{"compound": "Hf2AlN MAX phase", "system": "compare: mixture", "method": "LDA against the same mixture relaxed again", "LDA energy relative to the mixture of competing phases [meV per atom]": 4}
{"compound": "C49 HfSi2", "space_group": "Cmcm", "system": "compare: mixture", "method": "LDA against the same mixture relaxed again", "LDA energy relative to the mixture of competing phases [meV per atom]": -66}
{"compound": "In3Se4", "space_group": "R-3m", "system": "compare: mixture", "method": "LDA against the same mixture relaxed again", "LDA energy relative to the mixture of competing phases [meV per atom]": -16}
{"compound": "CaHgO2", "space_group": "R-3m", "system": "compare: mixture", "method": "LDA against the same mixture relaxed again", "LDA energy relative to the mixture of competing phases [meV per atom]": -95}